SevenNet-0 (machine-learned potential) predicts that Sb substituting for Se in WVSe2Te2 (P-6m2) (1 in 8) (remark: doubtful: it includes the strain energy of another functional's geometry) has a substitution energy of 1.3 eV.
DFT (PBE) predicts that a germanium-for-platinum substitution (GePt) in LiPtF₆ (R3̄) (1 in 4) has a substitution energy of -4.2 eV.
r2SCAN+SOC gives As substituting for S (site 7 of 7) in W2Mo2S7Te (P1) (1 in 14) (remark: doubtful: it includes the strain energy of another functional's geometry) a substitution energy of 2.0 eV.
DFT (PBE) gives a tungsten-for-zirconium substitution (WZr) (site 3 of 3) in Zr₅Al₂C₃ (C2/m) (1 in 15) (remark: doubtful: it includes the strain energy of another functional's geometry) a substitution energy of 0.9 eV.
PW91 gives a zinc-for-gallium substitution (ZnGa) in CuAu-ordered CuGaSe₂ (1 in 8) (remark: doubtful: it includes the strain energy of another functional's geometry) a substitution energy of 0.0 eV.
r2SCAN meta-GGA gives a copper-for-tantalum substitution (CuTa) in C15 Be₂Ta (1 in 8) a substitution energy of 0.6 eV.
rev-vdW-DF2 gives a bismuth-for-selenium substitution (BiSe) in ZrTiS₃Se (P3m1) (1 in 4) a substitution energy of 1.9 eV.
DFT (PBEsol) predicts that a bismuth-for-zirconium substitution (BiZr) in ordered Hf₀.₅Zr₀.₅O₂ (Pban) (1 in 4) (remark: doubtful: it includes the strain energy of another functional's geometry) has a substitution energy of 8.3 eV.
DFT (PBEsol) gives a gallium-for-germanium substitution (GaGe) in Sr₂Ni₂SiGe (Pmm2) (1 in 4) a substitution energy of 0.5 eV.
MACE-MPA-0 (machine-learned potential) gives a calcium-for-silver substitution (CaAg) (site 1 of 2) in Ag₂Cu₃Se₄ (P4̄3m) (1 in 8) a substitution energy of -2.5 eV.
PET-OMat-S (machine-learned potential) predicts that a tin-for-silicon substitution (SnSi) (site 2 of 8) in GeSi₂ (P1) (1 in 16) has a substitution energy of 0.5 eV.
LAK gives a cadmium-for-aluminum substitution (CdAl) in AlN (F4̄3m) (1 in 27) (remark: doubtful: it includes the strain energy of another functional's geometry) a substitution energy of 6.4 eV.